Simulation summary

Compound & System & Method & Remark & Result \\
\hline
clean (100)-oriented TiN surface & reaction [C4H7O2]* + Mo(CO)6 → [C4H7O2]Mo(CO)5* + CO at a full inhibitor layer of butanoic acid (bound by nPrCOOH → C4H7O2* + ½ H2; 5.6 per nm²), less one molecule per cell,, 1.78 nm² cell & r2SCAN+rVV10 & not checked against measurements; other bonds change too & ΔE, separated reactants → adsorbed products 0.89 eV \\
bare W(110) surface & HfCl4 adsorbed on a full inhibitor layer of pyridine (bound by pyridine → C5H4N* + ½ H2; 4.7 per nm²), 1.48 nm² cell & optB88-vdW//r2SCAN+rVV10 & not checked against measurements; the inhibitors move aside, over an unknown barrier & ΔE$_{ads}$ for the molecularly adsorbed state (negative = stable) -0.83 eV \\